Simulation summary

HfZrW2Mo2 (Imm2) was studied in TPSS (remark: doubtful: it includes the strain energy of another functional's geometry), where its formation energy equals -0.13 eV per atom.

Within r2SCAN, MoReS4 (P-6m2) (remark: doubtful: it includes the strain energy of another functional's geometry) is found to have a formation energy of -0.63 eV per atom.

Within r2SCAN, 1T-NbSe2 (remark: doubtful: it includes the strain energy of another functional's geometry) is found to have a formation energy of -0.93 eV per atom.

the yttrium tungsten oxide Y2WO6 (#64) was studied in rSCAN (remark: doubtful: it includes the strain energy of another functional's geometry), where its formation energy equals -3.20 eV per atom. In the lab, Y2WO6 (P2/c) shows a formation enthalpy of -2929 kJ/mol.

the lithium nickel zinc silicide Li4NiZnSi2 (#164) was studied in PBE, where its formation energy equals -0.27 eV per atom.

Within MACE-MPA-0 (machine-learned potential), Ga2AlBN4 (#6) is found to have a formation energy of -0.72 eV per atom.

Within PBE, intermetallic DyMn2Pt4In2 (#194) is found to have a formation energy of -0.56 eV per atom.

Within RPBE, the platinum palladium nickel silicide PtPd2Ni3Si3 (#38) (remark: doubtful: it includes the strain energy of another functional's geometry) is found to have a formation energy of -0.60 eV per atom.

ordered Sn0.25Si0.25Ge0.5 (#156) was studied in MACE-MPA-0 (machine-learned potential), where its formation energy equals 0.08 eV per atom.

the magnesium zirconium hydride MgZrH3 (#63) was studied in PBEsol, where its formation energy equals -0.31 eV per atom.

Within PBEsol, AlGa3N3As (Cm) is found to have a formation energy of -0.42 eV per atom.

the calcium lead hafnium oxide CaPbHf2O6 (#38) was studied in PBE (remark: doubtful: it includes the strain energy of another functional's geometry), where its formation energy equals -2.98 eV per atom.